Task: estimate the r²SCAN+rVV10 with HSE06 band edges result for substitutional Fe on the Sr site in rocksalt strontium telluride in Fm-3m, #225.
Answer: zero-phonon line (ZPL) for hole capture at q = -1 1.68 eV, relaxation energy E<sub>rel</sub> (hole capture, initial charge -1) 0.32 eV, PL band maximum ħω_max for radiative capture of a VBM hole in charge state -1 1.36 eV and emission linewidth at room temperature for hole capture by the -1 charge state 0.31 eV

Task: estimate the r²SCAN with HSE06 band edges result for O vacancy in SrSeO4 in P21/c (site 4e at 0.41 0.22 0.12) (remark: further charges may be stable).
Answer: zero-phonon energy for electron capture at a centre of charge +1 4.40 eV, reorganization energy for electron capture by the q = +1 defect 1.23 eV, average phonon energy for electron capture in charge state +1 57 meV, S (Huang–Rhys, lower bound) for e⁻ capture at q = +1 21.5, classical energy barrier to non-radiative electron capture by the defect in charge state +1 2.04 eV and PL band maximum ħω_max for radiative capture of a CBM electron in charge state +1 3.17 eV

Q: What does r²SCAN+rVV10 with HSE06 band edges give for Cr on Cu's site in Cu2In2Te3S in C2?
A: The zero-phonon line (ZPL) for hole capture at q = 0 is 0.51 eV, the relaxation energy E<sub>rel</sub> (hole capture, initial charge 0) is 0.08 eV, the PL band maximum ħω_max for radiative capture of a VBM hole in charge state 0 is 0.43 eV and the emission linewidth at room temperature for hole capture by the 0 charge state is 0.15 eV.

Task: estimate the r²SCAN with HSE06 band edges result for O vacancy in inverse spinel Zn2SnO4 in Imma (site 8h at 0 0.02 0.23) (remark: further charges may be stable).
Answer: zero-phonon line (ZPL) for hole capture at q = +1 1.94 eV, relaxation energy E<sub>rel</sub> (hole capture, initial charge +1) 0.98 eV, mean energy of the phonons coupled to hole capture by a centre of charge +1 42 meV, Huang–Rhys factor (lower bound) for hole capture in the +1 charge state 23.2, classical hole capture barrier (q = +1) 0.24 eV and PL band maximum ħω_max for radiative capture of a VBM hole in charge state +1 0.96 eV